{"compound": "Mo5Cr", "space_group": "Cmmm", "method": "DFT (r2SCAN)", "ω_p [eV]": 6.14, "√⟨v_F²⟩ [×10⁵ m/s]": 6.40, "product of resistivity and mean free path [×10⁻¹⁶ Ω m²]": 8.98, "minimum plasma frequency [eV]": 5.52, "plasma frequency along the direction where it is highest [eV]": 6.43, "ρλ along the most favorable axis [×10⁻¹⁶ Ω m²]": 8.07}
{"compound": "tetragonal CaLaCuAl7", "space_group": "P4mm", "method": "DFT (r2SCAN)", "occupation n_5d per La atom": 2.3, "barycentre of the filled part of the La 5d band referenced to the Fermi energy [eV]": -2.43, "occupation n_4f per La atom": 0.2, "barycentre of the filled part of the La 4f band referenced to the Fermi energy [eV]": -1.48, "occupation n_3d per Cu atom": 9.7, "barycentre of the filled part of the Cu 3d band referenced to the Fermi energy [eV]": -3.74}
{"compound": "hexagonal Mg6ZnIn", "space_group": "P-6m2", "method": "DFT (r2SCAN)", "CIELAB lightness": 94, "CIE a*": 0.00, "b*": -1, "chroma C*": 1}
{"compound": "monoclinic Cu4Au3Ga2", "space_group": "C2/m", "method": "DFT (r2SCAN)", "heat of formation [eV/atom]": -0.08}
{"compound": "orthorhombic Pt3Bi2", "space_group": "Ibam", "method": "DFT (r2SCAN)", "shortest Pt–Bi distance [angstrom]": 2.70, "first-neighbor distance r(Pt–Pt) [angstrom]": 2.74}
{"compound": "rhombohedral PbGe2I6", "space_group": "R-3m", "method": "r²SCAN+rVV10", "average Bader volume per Pb atom [Å³]": 25.9, "average Bader volume per Ge atom [Å³]": 19.6, "average Bader volume per I atom [Å³]": 45.4}
{"compound": "trigonal Ba2Fe2AlF11", "space_group": "P3_2", "method": "hybrid DFT (HSE06)", "theoretical smallest direct gap [eV]": 4.00}
{"compound": "HfO2", "space_group": "Pbcn", "method": "DFT (r2SCAN)", "heat of formation [eV/atom]": -3.76, "lab value": "HfO2 (phase not stated): formation enthalpy -271 kcal/mol (298 K)"}
{"compound": "triclinic FeSb2F12", "space_group": "P-1", "method": "r²SCAN+U+rVV10", "heat of formation [eV/atom]": -2.50}
{"compound": "rhombohedral FePd2Ag", "space_group": "R3m", "method": "DFT (r2SCAN)", "real part of the relative permittivity at 633 nm": -6.6, "imaginary permittivity ε″ at 633 nm": 17}
{"compound": "YInS3", "space_group": "P21/m", "method": "r²SCAN+rVV10", "yttrium electric field gradient (V_zz) [×10²¹ V/m²]": 3.95, "asymmetry parameter η of the Y EFG tensor": 0.38, "indium electric field gradient (V_zz) [×10²¹ V/m²]": 11.6, "asymmetry parameter η of the In EFG tensor": 0.70, "magnitude of e²qQ/h at the In site [MHz]": 216, "position of the highest-frequency peak in the indium NQR spectrum [MHz]": 34.6}
{"compound": "triclinic CsTlSb", "space_group": "P-1", "method": "r²SCAN+rVV10", "ω_p [eV]": 0.33, "√⟨v_F²⟩ [×10⁵ m/s]": 3.00, "minimum plasma frequency [eV]": 0.16, "plasma frequency along the direction where it is highest [eV]": 0.52, "ρλ along the most favorable axis [×10⁻¹⁶ Ω m²]": 689}